trigonal In2PSb [P3m1], (11-20) facet, 8.7 Å film by RPBE → ionization potential 4.72 eV
rhombohedral GaInO3 [R-3], (0001) facet, 9.4 Å film by DFT-PBEsol → ionization potential 6.42 eV
CsCl, (001) surface slab, about 14 Å thick by DFT-PBEsol → ionization potential 5.82 eV
InAl2Sb3 [I-4m2], (100) surface, 8.9 Å film by DFT (r2SCAN) → ionization potential 4.97 eV
wurtzite CdSe [P63mc], (10-10) facet, 7.5 Å film by optB88-vdW → ionization potential 5.86 eV [lab value: CdSe (wurtzite, P63mc): ionisation energy = 6.62 eV (photothreshold)]
chalcopyrite AgAlTe2, (110) facet, 11.0 Å film by DFT (LDA) → ionization potential 5.55 eV
open-framework Si (Si24), (001) facet, 6.4 Å film, hydrogen-capped by AM05 → ionization potential 4.41 eV
orthorhombic KLiAu2S2 [Amm2], (010) facet, 5.9 Å film by DFT-PBEsol (remark: doubtful: the cells may differ in a second way, such as a distortion that only some of them made, so their differences needn't come from the stated change) → ionization potential 4.76 eV
tetragonal HfTiO4 [I-4m2], (100) facet, 7.8 Å film by PBEsol+U → ionization potential 6.67 eV
Ga3Al2Sb5 [Imm2], (100) surface, 8.7 Å film by hybrid DFT (HSE06) → ionization potential 5.08 eV
alpha-Al2O3, (0001) facet, 8.7 Å film by HSE06@PBE → ionization potential 7.97 eV
ZnAs [Pbca], (010) surface, 11.0 Å film by BLYP+D3 → ionization potential 4.53 eV
rhombohedral In2GaAl2P5 [R3m], (11-20) facet, 8.0 Å film by r2SCAN0+D4 → ionization potential 6.42 eV
wurtzite-derived ZnSiN2, (010) facet, 15.8 Å film by DFT-PBE → ionization potential 6.07 eV
NaCrSe2 [R-3m], (11-20) surface, 7.6 Å film by HSEsol → ionization potential 5.10 eV
rhombohedral Y2Se3 [R-3m], 2D slab, 3 layers by PBE+D3(BJ) → ionization potential 6.45 eV
xenotime YPO4, (110) facet, 9.7 Å film by DFT-PBEsol → ionization potential 7.42 eV
trigonal Cd2AsCl [P3m1], (11-20) facet, 8.9 Å film by hybrid DFT (HSE06) → ionization potential 5.53 eV
cubic In2PAs [P213], (001) facet, 3.7 Å film by DFT-PBE → ionization potential 5.41 eV
cubic Li2S, (111) facet, 9.9 Å film by HSE06@PBE → ionization potential 5.33 eV
tetragonal SiSe2 [I-42d], (110) facet, 12.1 Å film by PBE0@PBE → ionization potential 7.26 eV
monoclinic In2GaSe3 [Cm], 2D slab, 1 layer by PBE+D3(BJ) → ionization potential 5.92 eV
rhombohedral MnBi2Te4 [R-3m], 2D slab, 2 layers by r2SCAN+rVV10 (remark: not the ground state) → ionization potential 4.75 eV
Mo4Te3SSe4, 2D slab by DFT (LDA) (remark: doubtful) → ionization potential 5.25 eV